Calculated properties

WC predicts that the (0001) surface of Ca4Ga2Al (space group R-3m) (16.7 Å film) (remark: doubtful: it includes the strain energy of another functional's geometry) has a surface energy per unit area of 0.58 J m-2. r2SCAN predicts that neutral antisite Pt on the Ru sublattice in RuRh$_2$Pt (space group I$\bar{4}$m2) (32 atoms per supercell) has a mean radial shift ⟨Δr⟩ of the defect's first neighbours (negative if inward) of 0.030 Å and a maximum atomic displacement in the host lattice of 0.033 Å. HSE06 gives the (100) surface of InMnF3 (space group Ama2) (6.1 Å film) (remark: not the ground state) a net magnetization of 1.00 Bohr magnetons per atom. vdW-DF-cx predicts that substitutional W on the Mo site in MoPt$_2$Si$_3$ (space group Pmc2$_1$) (on 1 of 4 sublattice sites) has a DOS near E$_F$ (about ±0.4 eV) of 0.211 states/eV per atom. HSE06 predicts that ZrCuSn (space group P$\bar{6}$m2) has a DOS near E$_F$ (about ±0.4 eV) of 0.315 states/eV per atom. PBEsol gives a (110) slab of Ti$_2$W (space group I4/mmm) (9.0 Å thick layer) a calculated energy gap of 0.00 eV. PBEsol gives Nb substituting for V in VPt3 (space group Pm-3m) (1 in 8) a DOS near E$_F$ (about ±0.4 eV) of 0.984 states/eV per atom, a spin polarisation of the electronic states near the Fermi level of 67.10 %, a total magnetic moment per cell of 9.823 μ_B and a largest on-site spin moment of 1.550 μ_B. PBEsol predicts that Y$_3$Zn$_2$Ga (space group P4/mmm) has a wavenumber of the lowest-lying optical phonon at the Brillouin zone centre (negative if imaginary) of 83.55 cm^-1. r2SCAN gives neutral antisite Ti on the Zn sublattice (site 5 of 5) in TiAg$_3$Zn$_{12}$ (space group P4/mmm) (32 atoms per supercell) a mean radial shift ⟨Δr⟩ of the defect's first neighbours (negative if inward) of 0.023 Å and a maximum atomic displacement in the host lattice of 0.083 Å. HSE06 predicts that substitutional Al on the Sn site (site 1 of 3) in Sn$_3$Si$_5$ (space group Pm) (on 1 of 12 sublattice sites) has a calculated max. energy gap near E$_F$ of 0.673 eV and a calculated energy separation between the highest filled and lowest empty states of 0.000 eV. r2SCAN gives a (010) slab of R-niobia (space group C2/m) (9.6 Å thick layer) an electron affinity (EA) of 4.08 eV. Measurements on Nb2O5 (phase not stated) find an electron affinity of 4.25 eV (from conduction band minimum versus vacuum). MACE-MPA-0 (machine-learned potential) predicts that Zr2TiSnO8 (space group C222) has a shear modulus (VRH average) of 38.11 GPa, a VRH Young's modulus of 105.5 GPa, a maximum phonon frequency at Γ (simulation cell) of 741.4 cm^-1, a mixing energy relative to ZrTiO$_4$ and ZrSnO$_4$ in the I$\bar{4}$m2 structure of -5.557 meV/atom, a ν$_H$ of 0.384 and a polycrystalline longitudinal elastic wave velocity v$_l$ of 6.543 km/s.